rev-vdW-DF2 predicts that an atomically thin sheet of WS2 (tungsten(IV) sulfide) in P63/mmc (1L nanosheet) (remark: doubtful: it includes the strain energy of another functional's geometry) has a formation energy from the elements of -0.92 eV atom⁻¹.
SevenNet-l3i5 (machine-learned potential) predicts that Sc2GaAlN4 in Cm has a formation energy from the elements of -1.24 eV atom⁻¹.